{"formula": "(101) surface of α-cristobalite SiO2 with 4.9 Q³ silanols/nm²", "case": "band of the O-H stretch of OH bonded to Si (2 modes per cell) at the reacting site before the step O-SiMe3* + [AlMe2(OiPr)]2 → O-Al2Me3(OiPr)2* + SiMe4 (earlier: SiMe3(NMe2) binds at O-H and loses NMe2 as HNMe2), lateral cell size 1.6 nm²", "xc": "rev-vdW-DF2", "remark": "such values missed their lab check in r2SCAN+rVV10", "mean harmonic wavenumber weighted by IR intensity [cm^-1]": 3643}